| crystal | symmetry | system | theory | remark | result |
|---|---|---|---|---|---|
| Mo4Nb2W | R3m, no. 160 | Ta_Nb (site 1 of 2), 1 in 8 | HISS | - | electronic DOS in a window of about ±0.4 eV centered on the Fermi energy 0.361 states/eV per atom |
| (100) Br2Cl4Cs2Zr surface | C2/m, no. 12 | 12.8 Å film | PBEsol | - | electron affinity χ 2.89 eV |
| BaLi2Mg2Si2 | R-3m, no. 166 | Au_Li, 1 in 14 | BLYP | doubtful: it includes the strain energy of another functional's geometry | substitution energy E_sub -0.28 eV |
| bismuth cuprate | I4/mmm, no. 139 | Au_Cu, 1 in 5 | r²SCAN | - | electronic DOS in a window of about ±0.4 eV centered on the Fermi energy 0.147 states/eV per atom |
| (100) F7Lu2Tl surface | Cmmm, no. 65 | 13.7 Å film | PET-MAD-S 1.6 (machine-learned potential) | - | surface formation energy 0.46 J/m² |
| (10-10) Br6Ca2Pb surface | P-31m, no. 162 | 12.6 Å film | PET-OMat-S+D3(BJ) (machine-learned potential) | - | surface formation energy 0.41 J/m² |
| (10-10) AlCo4W surface | P-3m1, no. 164 | 4.0 Å film | EAM (force field) | - | surface formation energy 2.08 J/m² |
| LaPdSi | P213, no. 198 | - | optB88-vdW | doubtful: it includes the strain energy of another functional's geometry | formation enthalpy -0.90 eV per atom |
| (110) CoFe2NiPt2 surface | P4mm, no. 99 | 5.6 Å film | PBEsol | - | calculated band gap 0.00 eV |
| GeMg3P4Rb2 | C222, no. 21 | neutral He_i, 30-atom cell, from the pure elements | MACE-MPA-0 (machine-learned potential) | - | E_f 0.08 eV |
| Zn4SSe2Te | I-4 | neutral Zn-on-S antisite, 32-atom cell, from the pure elements | SCAN+rVV10 | doubtful: it includes the strain energy of another functional's geometry | E_f 4.71 eV |
| Y5CuGa4 | P4/mmm | (101) surface, 6.8 Å film | r2SCAN+SOC | - | work function 3.57 eV |
| In4Ga3PAs6 | P1 | neutral In vacancy (site 1 of 4), 28-atom cell, from the pure elements | r²SCAN | - | E_f 4.08 eV |
| SnGeBi4Se8 | Cm | - | rev-vdW-DF2 | - | formation enthalpy -0.36 eV per atom |
| Y4AsTe3 | I4/mmm | (100) surface, 15.0 Å film | r2SCAN+SOC | - | electronic DOS in a window of about ±0.2 eV centered on the Fermi energy 0.441 states/eV per atom |
| (010) BaPZn surface | C2/m, no. 12 | 12.5 Å film | HSEsol+SOC | doubtful: this k-mesh is coarse for a metal | ionisation energy 2.78 eV |
| InNi2U2 | P4/mbm, no. 127 | - | LDA | doubtful: the average over energy may be far from the value at the Fermi level itself, and can even change the other way | spin polarisation near the Fermi level 48.27 % |
| Ti2Pd2GaBi | I-42d | (110) surface, 8.6 Å film | r²SCAN | - | surface formation energy 1.53 J/m² |
| Al2PAs | I-42d | (110) surface, 9.8 Å film | r2SCAN+D3(BJ)-ATM | - | calculated Eg (direct) 1.588 eV |
| O4RuTa | I41md, no. 109 | - | PBEsol | doubtful | formation enthalpy -2.04 eV per atom |
| (001) Hf5Ir6Mg surface | Immm, no. 71 | 19.6 Å film | PBEsol | - | surface formation energy 2.20 J/m² |
| (10-10) O2PdRh delafossite surface | - | 5.2 Å film | PBEsol | - | surface formation energy 1.67 J/m² |
| Cu3Nb2O8 | P-1 | Cr substituting for Cu (site 1 of 2), 1 in 6 | r²SCAN | not the ground state; doubtful: two programs disagree under PBEsol | net spin magnetisation per cell 7 μB; largest atomic spin magnetic moment 2.527 μB |
| MgCdTi2N4 | Pc | - | PBEsol | - | formation enthalpy -1.07 eV per atom |